intermetallic NiBe5 [F-43m, no. 216], no spin; r²SCAN; formation energy from the elements: -0.2 eV/atom
barium nickel boride BaNi12B6 [R-3m, no. 166]; r²SCAN; formation energy from the elements: -0.3 eV/atom